| Compound | Case | Theory | Remark | Result |
|---|---|---|---|---|
| W native oxide, modeled as a-WO3 with 4.1 OH/nm² | reaction MoCl5 → MoCl4* + Cl* at a full inhibitor layer of butylphosphonic acid (bound by BuPO3H2 + OH* → PC4H10O3* + H2O; 1.4 per nm²), A = 1.46 nm², P = 10 Pa | transition-state theory on rev-vdW-DF2//r2SCAN+rVV10 | not checked against measurements; from a constrained structure, not a true saddle; one patch of a glass that a learned potential made; the top may be a constrained point on the way into the layer; with estimated vibrations | log10 of the rate constant from the adsorbed state in s⁻¹ at 400 °C 8.8 |
| bare (0001) face of cobalt | reaction CoCp(CO)2 → Co(CO)2* + C5H5* (CoCp(CO)2 = dicarbonyl(cyclopentadienyl)cobalt) at a full inhibitor layer of aniline (bound by aniline → C6H6N* + ½ H2; 2.0 per nm²), less one molecule per cell,, A = 1.47 nm², P = 10 Pa | transition-state theory on optB88-vdW//r2SCAN+rVV10 | not checked against measurements; from a constrained structure, not a true saddle; other bonds change too; with estimated vibrations | log10 of the rate constant from the adsorbed state in s⁻¹ at 250 °C -0.6 |
| amorphous Si3N4 with 4.3 NH2 and 4.3 NH per nm² | reaction [C6H5O]* + Hf(NMe2)4 → NMe2* + [C6H5O]Hf(NMe2)3 (Hf(NMe2)4 = tetrakis(dimethylamido)hafnium) at a full inhibitor layer of phenol (bound by phenol → C6H5O* + H*; 1.7 per nm²), less one molecule per cell,, 1.16 nm² cell, gas at 10 Pa | transition-state theory on HSE06-D3(BJ)//r2SCAN+rVV10 | not checked against measurements; from a constrained structure, not a true saddle; its edge-sharing tetrahedra may be unusually reactive; one patch of a glass that a learned potential made; the slab has a lower form; with estimated vibrations | log10 of the rate constant from the adsorbed state in s⁻¹ at 250 °C -0.5 |
| Ge(100)-(2×1), with one H on each dimer atom | reaction MoO2Cl2 → MoO2Cl2* (in which the surface's Ge-Ge bond parts), 1.28 nm² cell, gas at 10 Pa | transition-state theory on HSE06-D3(BJ)//r2SCAN+rVV10 | r2SCAN+rVV10 missed its lab check on sticking probabilities; with estimated vibrations | log10 of the rate constant from the adsorbed state in s⁻¹ at 250 °C -1.4 |
| OH-terminated amorphous HfO2 (6.7 OH nm⁻²) | reaction O-[C6H15Si]* + Hf(NMe2)4 → O-Hf(NMe2)3* + [C6H15Si]NMe2 (Hf(NMe2)4 = tetrakis(dimethylamido)hafnium) at a full inhibitor layer of butyl(dimethylamino)dimethylsilane (bound by SiMe2(nBu)(NMe2) + H* → SiC6H15* + C2H7N; 2.5 per nm²), A = 1.19 nm², P = 10 Pa | transition-state theory on HSE06-D3(BJ)//r2SCAN+rVV10 | not checked against measurements; from a constrained structure, not a true saddle; one patch of a glass that a learned potential made; with estimated vibrations | log10 of the rate constant from the adsorbed state in s⁻¹ at 250 °C -35.9 |
| OH-terminated amorphous SiO2 (4.1 OH nm⁻²) | reaction O-H* + Ru(tmm)(CO)3 → O-Ru(CO)3(tmm·H)* (Ru(tmm)(CO)3 = tricarbonyl(trimethylenemethane)ruthenium) at a full inhibitor layer of benzoic acid (bound by PhCOOH + OH* → C7H5O2* + H2O; 3.4 per nm²), less one molecule per cell,, A = 1.45 nm², P = 10 Pa | transition-state theory on rev-vdW-DF2//r2SCAN+rVV10 | not checked against measurements; one patch of a glass that a learned potential made; the slab has a lower form; with estimated vibrations | log10 of the rate constant from the adsorbed state in s⁻¹ at 250 °C -7.3 |
| OH-terminated amorphous Ta2O5 (4.7 OH nm⁻²) | reaction Mo(MeCp)(CO)2(NO) → Mo(CO)2(NO)* + MeCp* (Mo(MeCp)(CO)2(NO) = dicarbonyl(methylcyclopentadienyl)(nitrosyl)molybdenum), A = 1.27 nm², P = 10 Pa | transition-state theory on optB88-vdW//r2SCAN+rVV10 | r2SCAN+rVV10 missed its lab check on sticking probabilities; one patch of a glass that a learned potential made; the saddle may be that of another motion; the slab has a lower form; with estimated vibrations | log10 of the rate constant from the adsorbed state in s⁻¹ at 250 °C -4.3 |
| native oxide of molybdenum, modeled as amorphous MoO3 with 4.1 OH per nm² | reaction C6H11* + H2O → C6H12O + H* at a full inhibitor layer of 3-hexyne (bound by hexyne + H* → C6H11*; 2.7 per nm²), A = 1.46 nm², P = 10 Pa | transition-state theory on HSE06-D3(BJ)//r2SCAN+rVV10 | r2SCAN+rVV10 missed its lab check on layers' densities and losses; a higher saddle may lie on the way; an unconfirmed saddle; one patch of a glass that a learned potential made; with estimated vibrations | log10 of the rate constant from the adsorbed state in s⁻¹ at 250 °C -3.3 |
| H-passivated Si(100)-2×1 with each dimer atom bonded to one H | reaction Si-H* + Mo(NtBu)2(NMe2)2 → Si-(Mo(NtBu)2(NMe2)2·H)* (Mo(NtBu)2(NMe2)2 = bis(tert-butylimido)bis(dimethylamido)molybdenum), A = 2.36 nm², P = 10 Pa | transition-state theory on optB88-vdW//r2SCAN+rVV10 | r2SCAN+rVV10 missed its lab check on sticking probabilities; with estimated vibrations | log10 of the rate constant from the adsorbed state in s⁻¹ at 250 °C 2.1 |
| ruthenium (0001) surface with an ordered (2×2) oxygen adlayer in hcp hollows at 1/4 monolayer coverage | reaction [C4H9S]* + Ru(EtCp)2 → EtCp* + [C4H9S]Ru(EtCp) (Ru(EtCp)2 = bis(ethylcyclopentadienyl)ruthenium) at a full inhibitor layer of butanethiol (bound by BuSH → C4H9S* + ½ H2; 5.7 per nm²), A = 1.76 nm², P = 10 Pa | transition-state theory on rev-vdW-DF2//r2SCAN+rVV10 | not checked against measurements; a surface atom is drawn up, over an unknown barrier; from a constrained structure, not a true saddle; with estimated vibrations | log10 of the rate constant from the adsorbed state in s⁻¹ at 250 °C -63.5 |
| pristine (100) surface of TiN | reaction [C6H3N3]H* + RuO4 → [C6H3N3]ORuO2(OH)* at a full inhibitor layer of benzotriazole (bound by benzotriazole → C6H4N3* + ½ H2; 5.0 per nm²), less one molecule per cell,, A = 1.78 nm², P = 10 Pa | transition-state theory on optB88-vdW//r2SCAN+rVV10 | not checked against measurements; the adsorbed precursor is ionized, so this holds only at about one per cell; with estimated vibrations | log10 of the rate constant from the adsorbed state in s⁻¹ at 250 °C 2.0 |
| bare (110) face of tungsten | reaction [C4H9S]* + Hf(NEtMe)4 → NEtMe* + [C4H9S]Hf(NEtMe)3 (Hf(NEtMe)4 = tetrakis(ethylmethylamido)hafnium) at a full inhibitor layer of butanethiol (bound by BuSH → C4H9S* + ½ H2; 6.1 per nm²), less one molecule per cell,, A = 1.48 nm², P = 10 Pa | transition-state theory on rev-vdW-DF2//r2SCAN+rVV10 | not checked against measurements; from a constrained structure, not a true saddle; the reference layer relaxed to a lower form; with estimated vibrations | log10 of the rate constant from the adsorbed state in s⁻¹ at 250 °C -68.2 |
| bare (111) face of copper | reaction Ru(EtCp)2 → Ru(EtCp)* + EtCp* (Ru(EtCp)2 = bis(ethylcyclopentadienyl)ruthenium) at a full inhibitor layer of (dimethylamino)dimethyl(octyl)silane (bound by SiMe2(nOct)(NMe2) → SiC12H28N* + ½ H2; 1.3 per nm²), A = 1.48 nm², P = 10 Pa | transition-state theory on rev-vdW-DF2//r2SCAN+rVV10 | not checked against measurements; a surface atom is drawn up, over an unknown barrier; from a constrained structure, not a true saddle; with estimated vibrations | log10 of the rate constant from the adsorbed state in s⁻¹ at 250 °C -20.1 |
| wurtzite CoO(0001) with 5.7 bridging OH per nm² (a model of cobalt's native oxide) | reaction O-H* + MoO2Cl2 → O-MoO2Cl* + HCl at a full inhibitor layer of aniline (bound by aniline + OH* → C6H6N* + H2O; 3.6 per nm²), less one molecule per cell,, 1.40 nm² cell, gas at 10 Pa | transition-state theory on HSE06-D3(BJ)//r2SCAN+rVV10 | not checked against measurements; the reference layer relaxed to a lower form; with estimated vibrations | log10 of the rate constant from the adsorbed state in s⁻¹ at 400 °C 2.9 |
| OH-terminated amorphous TiO2 (4.1 OH nm⁻²) | reaction O-H* + Ru(EtCp)(dmpd) → O-Ru(dmpd)* + EtCpH (Ru(EtCp)(dmpd) = (2,4-dimethylpentadienyl)(ethylcyclopentadienyl)ruthenium), A = 1.46 nm², P = 10 Pa | transition-state theory on HSE06-D3(BJ)//r2SCAN+rVV10 | r2SCAN+rVV10 missed its lab check on sticking probabilities; one patch of a glass that a learned potential made | log10 of the rate constant from the adsorbed state in s⁻¹ at 250 °C -5.5 |
| bare (111) face of platinum | reaction [C5H4N]* + MoO2Cl2 → Cl* + [C5H4N]MoO2Cl* at a full inhibitor layer of pyridine (bound by pyridine → C5H4N* + ½ H2; 4.2 per nm²), A = 1.67 nm², P = 10 Pa | transition-state theory on optB88-vdW//r2SCAN+rVV10 | not checked against measurements; an unconfirmed saddle; the adsorbed precursor is ionized, so this holds only at about one per cell; with estimated vibrations | log10 of the rate constant from the adsorbed state in s⁻¹ at 400 °C -2.4 |
| hydroxylated (0001) face of hexagonal La2O3 at an areal OH density of 10.0 nm⁻² | reaction Ru(EtCp)2 → Ru(EtCp)* + EtCp* (Ru(EtCp)2 = bis(ethylcyclopentadienyl)ruthenium), A = 1.20 nm², P = 10 Pa | transition-state theory on rev-vdW-DF2//r2SCAN+rVV10 | this method missed its lab check on sticking probabilities; crowded by its periodic images; the saddle covers only part of the step; the slab has a lower form; the surface has many forms, and lower ones may exist; with estimated vibrations | log10 of the rate constant from the adsorbed state in s⁻¹ at 250 °C -14.4 |
| amorphous Al2O3 with 7.2 OH per nm² | reaction Ru(acac)3 → Ru(acac)2* + acac* (Ru(acac)3 = tris(acetylacetonato)ruthenium), 2.22 nm² cell, gas at 10 Pa | transition-state theory on optB88-vdW//r2SCAN+rVV10 | r2SCAN+rVV10 missed its lab check on sticking probabilities; a lower, reacted state exists; one patch of a glass that a learned potential made; the slab has a lower form; with estimated vibrations | log10 of the rate constant from the adsorbed state in s⁻¹ at 250 °C -7.4 |
| model ruthenium native oxide, disordered RuO2 on Ru(0001), OH density 3.8 per nm² | reaction Ru(tmm)(CO)3 → Ru(tmm)(CO)2* + CO (Ru(tmm)(CO)3 = tricarbonyl(trimethylenemethane)ruthenium) at a full inhibitor layer of 3-hexyne (bound by hexyne → C6H10*; 0.6 per nm²), A = 1.57 nm², P = 10 Pa | transition-state theory on rev-vdW-DF2//r2SCAN+rVV10 | not checked against measurements; a spectator ligand has slipped on or left its metal; from a constrained structure, not a true saddle; its electronic state is in doubt; one patch of a glass that a learned potential made; the true top may be higher; with estimated vibrations | log10 of the rate constant from the adsorbed state in s⁻¹ at 250 °C -1.9; log10 of the reactive sticking coefficient at 250 °C -13.1 |
| OH-terminated 4H-SiC(0001) (one OH per surface Si atom) | reaction O-H* + Ru(dmbd)(CO)3 → O-Ru(CO)3(dmbd·H)* (Ru(dmbd)(CO)3 = tricarbonyl(2,3-dimethylbutadiene)ruthenium), A = 0.98 nm², P = 10 Pa | transition-state theory on rev-vdW-DF2//r2SCAN+rVV10 | this method missed its lab check on sticking probabilities; on the hexagonally stacked one of this polytype's two terraces; with estimated vibrations | log10 of the rate constant from the adsorbed state in s⁻¹ at 250 °C -9.4 |
| monoclinic ZrO2(-111), hydroxylated (4.5 bridging OH per nm²) | reaction MoO2(acac)2 → MoO2(acac)* + acac* (MoO2(acac)2 = bis(acetylacetonato)dioxomolybdenum), A = 1.33 nm², P = 10 Pa | transition-state theory on optB88-vdW//r2SCAN+rVV10 | r2SCAN+rVV10 missed its lab check on sticking probabilities; a lower path may exist; includes a rearrangement of the surface; the saddle may be that of another motion; with estimated vibrations | log10 of the rate constant from the adsorbed state in s⁻¹ at 250 °C 6.6 |
| dimerized (100) face of Si0.5Ge0.5 (2×1 reconstruction, every dimer atom singly H-terminated) | reaction GeCl4 → GeCl3* + Cl* (opening one of the surface's Si-Ge bonds), A = 1.22 nm², P = 10 Pa | transition-state theory on rev-vdW-DF2//r2SCAN+rVV10 | this method missed its lab check on sticking probabilities; a lower path may exist; an upper limit; one random arrangement of the alloy; other bonds change too; with estimated vibrations | log10 of the rate constant from the adsorbed state in s⁻¹ at 250 °C 0.6 |